At the r2SCAN level, Ba$_2$Pd$_3$Bi$_3$ (No. 71) shows a calculated density of 8.798 g cm⁻³, a mean NN distance of 2.954 Å, an a of 4.790 Å, a unit-cell parameter b of 4.870 Å, a lattice parameter c of 39.51 Å and an average first-shell bond length around the Bi site of 2.857 Å.
At the PBEsol level, TaSn2 (P6422) shows a DOS within ~0.2 eV of E$_F$ of 0.505 states/eV per atom.